Computed values

| compound | space group | system | theory | remark | E_f [eV/atom] | experiment |
|---|---|---|---|---|---|---|
| HfTa3C4 | Pm-3m | - | RPBE | - | -0.74 | - |
| TiNbCu4Al2 | Pmm2 | - | DFT-LDA | doubtful: it includes the strain energy of another functional's geometry | -0.14 | - |
| In3SbPAs | P3m1 | - | DFT (PBE) | - | -0.16 | - |
| KAg2Cl3 | Immm | - | DFT-LDA | - | -1.11 | - |
| WPCl | P-6m2 | - | r2SCAN meta-GGA | doubtful: it includes the strain energy of another functional's geometry | 0.04 | - |
| HfZr2TiO8 | P2 | P2 order with 75% unlike pairs | SevenNet-0+D3(BJ) (machine-learned potential) | - | -3.34 | - |
| ordered IrNiSi0.5Ge1.5 | Pm | - | RPBE | doubtful: it includes the strain energy of another functional's geometry | -0.34 | - |
| ordered Fe2Ga0.5Al0.5B2 | Cmmm | in the ferromagnetic phase | DFT (PBE) | - | -0.32 | - |
| ordered Cd0.6Hg0.2Zn0.2Se | Cc | - | r2SCAN meta-GGA | - | -0.67 | - |
| Ba3TiO5 | I4/mcm | - | RPBE | doubtful: it includes the strain energy of another functional's geometry | -2.70 | - |
| PbCdSe2 | P-6m2 | - | vdW-DF2 | doubtful: it includes the strain energy of another functional's geometry | -0.37 | - |
| MgCoF4 | Cmmm | - | DFT (PBEsol) | - | -2.55 | - |
| PtNiGeSi | P21/m | - | PET-OMat-S (machine-learned potential) | - | -0.47 | - |
| CsTlCl2 | P-3m1 | - | DFT (PBE) | - | -1.49 | - |
| HfSi4CGe4 | R3m | - | PET-OMat-S (machine-learned potential) | doubtful: it includes the strain energy of another functional's geometry | 0.26 | - |
| ordered Ga0.5Al1.5O3 | R-3 | - | SevenNet-l3i5 (machine-learned potential) | - | -2.65 | - |
| In2NI | R3m | - | PBE+D3(BJ) | - | 0.05 | - |
| InBN2 | Pmm2 | - | rev-vdW-DF2 | - | -0.03 | - |
| ScLuAl2O6 | P21/c | - | DFT (PBEsol) | - | -3.12 | - |
| ordered Mg0.75Zn0.25O | R3m | - | LAK | doubtful: it includes the strain energy of another functional's geometry | -2.60 | - |
| Co3Pd2 | C2/m | - | MACE-MPA-0 (machine-learned potential) | - | 0.07 | - |
| FePtNi6 | Pmm2 | - | DFT (PBEsol) | - | -0.05 | - |
| Ta6AlSiC4 | P-6m2 | - | PET-OMAD-S (machine-learned potential) | - | -0.63 | - |
| MnLi2Sn | Fm-3m | - | LAK | doubtful: it includes the strain energy of another functional's geometry | -0.17 | - |
| GaBPSb | P3m1 | - | PET-MAD-S 1.6 (machine-learned potential) | - | -0.11 | - |
| KScHf2O6 | Amm2 | - | DFT (PBE) | - | -3.14 | - |
| ordered Zn0.5Cd0.5CuF4 | Cmme | - | r2SCAN meta-GGA | doubtful: it includes the strain energy of another functional's geometry | -2.14 | - |
| W3SnS8 | Imm2 | - | r2SCAN+D3(BJ)-ATM | - | -0.65 | - |
| Sr2TiNbO6 | P4/mmm | - | DFT-LDA | doubtful: it includes the strain energy of another functional's geometry | -3.42 | - |
| HfSi2N4 | I-42d | - | DFT (PBEsol) | doubtful: it includes the strain energy of another functional's geometry | -1.46 | - |
| wurtzite AlN | - | - | DFT (PBE) | - | -1.56 | formation enthalpy -318 kJ/mol (298.15 K) |
| RbTlSnF6 | P3m1 | - | MS2 | doubtful: it includes the strain energy of another functional's geometry | -2.42 | - |